Calculated properties

Formula & Space group & Theory & Remark & Formation enthalpy [eV/atom] \\
\hline
ordered Hf0.5Ti0.5VN2 & R3m & r²SCAN & - & -1.49 \\
AuCu4Mg3Zn & Fmm2 & r²SCAN & - & -0.12 \\
ordered Ta0.25Nb0.75B & Pm-3m & PET-OMat-S (machine-learned potential) & - & -0.62 \\
ZrTaNbMoS8 & Pmm2 & vdW-DF-C09 & doubtful: it includes the strain energy of another functional's geometry & -1.41 \\